According to r²SCAN+SOC, a neutral Pd-on-Mg antisite in MgTi2Pd4Zn in R-3m (32-atom cell, from the pure elements) has a formation enthalpy of 0.33 eV. At the HSE06 level, a neutral Ga-on-Sb antisite defect (site 1 of 2) in monoclinic Ga8N3P3Sb2 in Pm (vs. pure elements, 32 atoms/cell) (remark: doubtful: it includes the strain energy of another functional's geometry) shows a formation enthalpy of 0.76 eV. At the rev-vdW-DF2 level, a neutral Pb-on-La antisite in La2PbI2 in P-3m1 (35-atom cell, from the pure elements) (remark: doubtful: it includes the strain energy of another functional's geometry) shows a formation enthalpy of 2.05 eV. According to HSE06, the neutral Al self-interstitial in tetragonal BaAuAl6 in P4/mmm (vs. pure elements, 32 atoms/cell) (remark: doubtful: it includes the strain energy of another functional's geometry) has a formation enthalpy of 1.33 eV. According to TM, a neutral As-on-Ga antisite defect (site 1 of 4) in triclinic In3Ga4AsSb6 in P1 (vs. pure elements, 28 atoms/cell) (remark: doubtful: it includes the strain energy of another functional's geometry) has a formation enthalpy of 1.32 eV. According to r2SCAN, a neutral Hf vacancy (site 6 of 8) in Hf8CN5 in Cm (28-atom cell, from the pure elements) has a formation enthalpy of 2.12 eV. According to PBEsol, a neutral Ge vacancy defect in tetragonal LaPdZnGe2 in I-4m2 (vs. pure elements, 25 atoms/cell) has a formation enthalpy of 1.81 eV. According to BEEF-vdW, a neutral Ge-on-Si antisite defect (site 8 of 8) in monoclinic Si2CGe in Cm (vs. pure elements, 48 atoms/cell) (remark: doubtful: it includes the strain energy of another functional's geometry) has a formation enthalpy of 0.35 eV. According to r2SCAN, a neutral Ni-on-Co antisite defect in tetragonal CoPd2Ni2 in I4/mmm (vs. pure elements, 25 atoms/cell) has a formation enthalpy of 0.02 eV. According to HSE06, a neutral La vacancy defect (next to 7 Pt) in orthorhombic La4Pt3Au in Pmm2 (vs. pure elements, 32 atoms/cell) (remark: doubtful: it includes the strain energy of another functional's geometry) has a formation enthalpy of 3.19 eV. At the rVV10 level, a neutral C vacancy (site 2 of 2) in GeC in P2/m (32-atom cell, Ge-rich) shows a formation enthalpy of 2.89 eV. At the PET-OMat-S (machine-learned potential) level, a neutral Pt vacancy in LaPtCu4 in F-43m (24-atom cell, from the pure elements) shows a formation enthalpy of 1.82 eV.